Simulation summary

[DFT-PBEsol] HfZr2Ni3Sn3 (space group Imm2): energy of formation = -0.70 eV/atom
[AM05] Ru3IrO8 (space group P2/m) (remark: doubtful: it includes the strain energy of another functional's geometry): energy of formation = -0.98 eV/atom
[DFT-PBE] ordered Hg0.5Cd0.5Se0.5Te0.125S0.375 (space group Imm2): energy of formation = -0.37 eV/atom
[PET-OMat-S+D3(BJ) (machine-learned potential)] Sc3Al2N5 (space group Immm): energy of formation = -1.77 eV/atom
[DFT-r2SCAN] Al5InN6 (space group C2/m) (remark: doubtful: it includes the strain energy of another functional's geometry): energy of formation = -1.13 eV/atom
[PET-MAD-S 1.6 (machine-learned potential)] SnPtTe4 (space group Imma): energy of formation = -0.28 eV/atom
[DFT-PBEsol] SrBiO2Br (space group Cmcm) (remark: doubtful: it includes the strain energy of another functional's geometry): energy of formation = -2.03 eV/atom
[DFT (LDA)] ordered AlP0.25As0.5Sb0.25 (space group Cm) (remark: doubtful: it includes the strain energy of another functional's geometry): energy of formation = -0.38 eV/atom